Compound & Space group & Case & Method & Remark & Result \\
\hline
bixbyite In$_2$O$_3$ & Ia$\bar{3}$, cubic & $\mathrm{N_{O}}$–$\mathrm{Zn_{In}}$, charge +3, spin 1/2, on the In site with 6 O at a mean 2.19 Å, about C1 symmetry, nucleus: Zn with 1 N at 1.93 Å and 3 O at 1.93 to 1.95 Å, part of the defect, 1.93 Å from the atom with the most spin & PBEsol on HSE06 geometries & the isotropic part lacks core polarization & isotropic hyperfine coupling constant of ⁶⁷Zn 18.4 MHz; ⁶⁷Zn dipolar hyperfine coupling T (A∥ = a$_{iso}$ + 2T) 5.70 MHz \\
amorphous indium zinc oxide with an atomic In:Zn ratio of 1:2 & - & O atom (bonded to 2 In and 2 Zn; 3.42 Å from the defect) at an O vacancy holding two H (charge 0; as two H on metals; the missing O was bonded to 2 In and 1 Zn; nearest metals Zn at 1.8 Å, In at 1.9 Å, In at 2.4 Å, In at 3.1 Å and Zn at 3.6 Å) & LAK on r2SCAN geometries & such values missed their lab check; a learned potential made the glass & ¹⁷O QCC (C_Q) 1.32 MHz \\
Al$_2$O$_3$ (amorphous, 7.2 surface OH per nm²) & - & C atom (bonded to 3 H and N; one of 4 alike) of intact adsorbed Mo(NtBu)2(NMe2)2, coverage 0.45 per nm² & r2SCAN+rVV10 & one small patch, and a learned potential made the glass; the surface is metastable, as it has a lower form; at best metastable, as a reacted form is lower; a bond of the surface opens & min. C-H bond distance 1.09 Å; longest C–H bond length 1.10 Å; bonded C–N distance 1.49 Å; vertical distance above the highest heavy atom of the adsorbate-free surface 1.1 Å \\
α-cristobalite SiO$_2$(101) slab bearing 4.9 single silanols (≡Si-OH) per square nanometer of surface & - & band of the bend of OH bonded to Hf (one mode per cell) at the reacting site after the step Hf-O-H* + ZnEt2 → Hf-O-ZnEt* + C2H6 (earlier: HfCl4 binds at O-H and loses Cl as HCl, then H2O replaces the grafted group's Cl with OH, releasing HCl (three times)), 1.6 nm² cell & r2SCAN+rVV10 & such values missed their lab check in r2SCAN+rVV10; the product may have lower forms; less sure, as it couples to atoms that were held & vibrational frequency in the harmonic approximation 486 1/cm \\
Ir(111), with a quarter layer of O in fcc hollows (2×2) & - & surface Ir atom (bonded to H, O and 9 Ir; 1.2 Å below the adsorbate-free surface's top heavy atom; one of 2 alike) beside reacted SiH2(NMe2)2 (split into C4H12N2Si (on Ir and O), H (on O) and H (on Ir)), coverage 0.98 per nm² & r2SCAN ΔSCF on r2SCAN+rVV10 geometries & its lab check passed, but had no case like this; other products may be lower & binding energy of the Ir 4f7/2 photoemission line (zero at the Fermi level, calibrated using one measured line) 60.66 eV; XPS chemical shift of Ir 4f7/2 from the substrate component -0.15 eV; Ir 4f7/2 CLS in the initial-state approximation, relative to the substrate peak -0.17 eV; final-state contribution to the Ir 4f7/2 core-level shift relative to the substrate peak 0.02 eV \\
hydroxylated monoclinic HfO$_2$($\bar{1}$11) slab carrying 2.3 bridging and 2.3 terminal OH groups per square nanometer & - & band of the umbrella of CH3 bonded to In (2 modes per cell) at the reacting site after the step O-H* + InMe3 → O-InMe2* + CH4, 1.3 nm² cell & PBEsol & such values missed their lab check in r2SCAN+rVV10; another conformer than in r2SCAN+rVV10; noisy force constants; the product may have lower forms & intensity-weighted mean harmonic frequency 1135 1/cm \\
zinc blende Zn0.67Mg0.33O with Ge on 4.17% of the cation sites and compensating vacancies on 4.17% of the cation sites & - & stress-free, one quasi-random Zn28Mg16Ge2O48 cell & r2SCAN & not checked against measurements & energy difference from the wurtzite phase, E − E$_{wurtzite}$ 43.3 meV per formula unit \\
zinc blende GaAs & F$\bar{4}$3m, cubic & $\mathrm{Na_{Ga}}$ center, in its lowest form at each charge & HSE06 & - & E$_f$(strained) − E$_f$(unstrained) for q = -1 at E$_F$ = E$_{VBM}$, hydrostatic ΔV/V$_0$ = -1.5% 88 meV; E$_f$(strained) − E$_f$(unstrained) for q = -1 at E$_F$ = E$_{VBM}$, hydrostatic ΔV/V$_0$ = +1.5% -92 meV; E$_f$(ε) − E$_f$(0) for charge state q = -1 with E$_F$ at the VBM, biaxial strain ε = -2% in the (001) plane, most favorable orientation 15 meV; E$_f$(ε) − E$_f$(0) for charge state q = -1 with E$_F$ at the VBM, biaxial strain ε = +2% in the (001) plane, most favorable orientation -310 meV; change in defect formation energy at -1% strain under uniaxial stress along [110] for charge state -1, most favorable orientation, Fermi level at the VBM -42 meV; change in defect formation energy at +1% strain under uniaxial stress along [110] for charge state -1, most favorable orientation, Fermi level at the VBM -80 meV \\
amorphous InGaZnO_x (In/Ga/Zn molar ratio 2/1/3) & - & Zn atom (bonded to 4 O at 1.89 to 2.00 Å), defect-free, quenched sample 5 & r2SCAN with semicore states & such values missed their lab check; a learned potential made the glass & C_Q(⁶⁷Zn) -20.0 MHz \\
Cu & Fm$\bar{3}$m, cubic & atomic Br_ads on the (111) face, unreconstructed, with the B step (close-packed, with a triangular microfacet), on the vicinal (332) surface with terraces 11.7 Å wide, one Br per 7.6 Å of step, with Br in the terrace's middle, in an fcc hollow, bonded to 3 Cu of the terrace & PBEsol & converged only to about 0.04 eV & WF shift vs. the pristine surface -0.04 eV \\
aq. H$_2$O$_2$ oxidation of SiH$_2$(OH)-SnH$_3$ (Si-Sn bond, SiGeSn cluster model) & - & 3 further explicit waters, etchant at 1 mol/L, an alternative to the lowest path found, multistep oxidation & ωB97M-V/C-PCM//B3LYP-D4 & this method missed its lab check & Gibbs energy of activation at 25 °C taken as the largest increase from the reactants or any preceding minimum 83.4 kJ mol⁻¹ \\
clean β-Ga$_2$O$_3$(010) slab & - & ordered monolayer of the alcohol C4H10O (R-OH → RO* + H*, R = butyl, H* on a surface anion), 4.37 molecules per nm², 3 per cell & BEEF-vdW on rev-vdW-DF2 geometries & not checked against measurements; the uncoated surface has a lower, rebuilt form; includes a rearrangement of the surface & energy of reaction per attached molecule starting from the unfunctionalised substrate and the gas (negative if downhill) -1.65 eV \\
4H-SiC & P6$_3$mc, hexagonal & $\mathrm{Cd_{Si}}$ center, 4H polytype, charge 0, spin 1, on the hexagonal site of Si, about Cs symmetry, nucleus: Si with 4 C at 1.84 to 1.89 Å, 1.84 Å from the atom with the most spin, mean of 2 alike & HSE06 & - & N↑ − N↓ in the atom's Voronoi cell 0.004 electrons; local s-channel spin population (PAW-sphere projection) -0.002 electrons; PAW-sphere p spin population of the atom -0.005 electrons; d-orbital spin population in the atom's PAW sphere 0.007 electrons \\
amorphous In-Ga-Zn oxide (In:Ga:Zn = 5:1:3) & - & Zn atom (bonded to 4 O; 3.94 Å from the defect) at an O vacancy holding one H (charge +1; as H on metal; the missing O was bonded to 1 In, 1 Ga and 1 Zn; nearest metals Ga at 1.7 Å, Zn at 1.8 Å, In at 2.3 Å, Zn at 3.4 Å and In at 3.5 Å) & LAK on r2SCAN geometries & such values missed their lab check; a learned potential made the glass & C_Q(⁶⁷Zn) -22.3 MHz \\
orthorhombic (Pca2_1) HfO$_2$(001) ferroelectric capacitor with C-terminated TiC(111) electrodes at zero bias & - & 8 cation planes thick, rock-salt TiC strained to fit the film, single domain, polarization counted from cubic fluorite & PBEsol with a finer k-mesh on r2SCAN+rVV10 geometries & the same calculation in r2SCAN+rVV10 missed its lab check; an electrode reconstructed; an interface reacted; includes any change in the interface's bonding & electron barrier change ΔΦ$_n$ upon polarization switching (away from the electrode minus toward it) -1.13 eV \\
rutile SnO$_2$ & - & $\mathrm{S_{O}}$ center, net spin 0 μB at charge +6 and 1 μB at charge +5, in a metastable form at charge +5 & HISS & it has rearranged away from the named sites; one charge is never the lowest (negative U); the same atoms are lower as another defect; an unsure charge correction; one vibration describes it poorly; such values missed their lab check & Huang–Rhys factor in charge state +6, starting from the geometry of charge state +5 51; effective phonon energy ħΩ in charge state +6, along the +6/+5 configuration coordinate 61 meV; effective phonon energy ħΩ in charge state +5, along the +6/+5 configuration coordinate 25 meV \\
pristine Ge(100) in the p(2×2) asymmetric-dimer structure & - & band of the rock of CH3 bonded to N (the 2nd highest in wavenumber of 4 such; one mode per cell) at the reacting site after the step SiMe3(NMe2) → SiMe3* + NMe2*, 1.3 nm² cell & rev-vdW-DF2 & the product may have lower forms & vibrational frequency in the harmonic approximation 1107 1/cm \\
amorphous gallium zinc oxide with an atomic Ga:Zn ratio of 1:1 & - & mean spectrum of 8 random O atoms, defect-free, quenched sample 1, 1 eV broadening, energy scale calibrated to ZnO's measured peak & r2SCAN with a full core hole & such values missed their lab check; a learned potential made the glass & photon energy at which the O K-edge absorption cross section first reaches 0.25 Mb 532.25 eV; centre of gravity of the oxygen K-edge X-ray absorption spectrum over 528–548 eV 538.72 eV; energy of the sole O K-edge XANES peak 534.3 eV \\
amorphous Al2O3 on amorphous InGaZnO4 & - & Al atom (bonded to 3 O at 1.72 to 1.87 Å and 1 N at 1.82 Å; bonded to the added N; 2.0 Å into the amorphous Al2O3 from the interface) at an O vacancy with added N (charge -1; 1.8 Å into the amorphous Al2O3 from the interface) in a stack & r2SCAN ΔSCF on HSE06 geometries & atoms' shifts narrowly missed their lab check; one small model of the interface; the frozen core made Al's shifts 12% off in test molecules & defect-induced shift in the Al 2p binding energy of the same atom -1.08 eV \\
m-ZrO$_2$ & - & $\mathrm{C_{O}}$–$\mathrm{C_{O}}$, charge +1, spin 1/2, on the O site with 3 Zr at a mean 2.09 Å and the O site with 3 Zr at a mean 2.09 Å, about C1 symmetry, nucleus: Zr with 6 O at 2.06 to 2.22 Å and 1 C at 2.38 Å, 2.38 Å from the atom with the most spin & HSE06 & - & N↑ − N↓ in the atom's Voronoi cell 0.053 electrons; local s-channel spin population (PAW-sphere projection) 0.003 electrons; d-orbital spin population in the atom's PAW sphere 0.036 electrons; f-electron spin density integrated over the atomic PAW sphere 0.001 electrons \\
hydrogen-terminated silicon (111) surface with a single hydrogen atom on every outermost silicon atom & - & ordered monolayer of the alkene C13H24 (Si-H* + R-CH=CH2 → Si-CH2CH2R*, R = undec-10-enyl) & optB88-vdW on rev-vdW-DF2 geometries & not checked against measurements; a small difference, which magnifies errors & ΔE$_{rxn}$ per additional molecule for a coverage change from 3.13 to 3.91 nm⁻² (exothermic if negative) -3.1 eV; ΔE$_{rxn}$ per additional molecule for a coverage change from 3.91 to 5.21 nm⁻² (exothermic if negative) 0.5 eV \\
reaction Al(N(CH3)3)* → Al* + N(CH3)3* on Rh(111) precovered with 9.9 AlCl per nm² & - & 1.01 nm² cell & rev-vdW-DF2 & this method missed its lab check on clean surfaces' barriers; the surface itself rearranges; the layer rearranges into a higher form than its reference, and a lower one may exist; an adsorbed state may be short-lived; the saddle has no imaginary mode on a rigid slab & E$_{TS}$ − E$_{IS}$, with the adsorbed reactant as initial state 0.56 eV \\
intermediate 2 for water attack cleaving the Si–O bond of SiF$_3$–OSiH$_3$, a cluster model of SiO$_2$, in aqueous solution & - & no further explicit waters, etchant at 1 mol/L, associative path; at this point: adduct & ωB97M-V/SMD//B3LYP-D4 & - & Wiberg bond index of the Si–O bond to the leaving group 0.34; IAO-derived charge of the silicon center 2.06 e; intrinsic atomic orbital (IAO) charge of the departing oxygen -0.81 e \\
MgO & Fm-3m & Ga on Mg's site next to Sc on Mg's site, charge +1, spin 1/2, about C2v symmetry, nucleus: O with 5 Mg at 2.07 to 2.13 Å and 1 Ga at 2.17 Å, 2.17 Å from the atom with the most spin, mean of 2 alike & r2SCAN on HSE06 geometries & this charge is never the stable one; in a test radical the isotropic part was over 25% off the all-electron value & isotropic part of the ¹⁷O hyperfine tensor -119 MHz; ¹⁷O anisotropic HFCC A$_{aniso}$ (A∥ = A$_{iso}$ + 2A_aniso) -11.7 MHz \\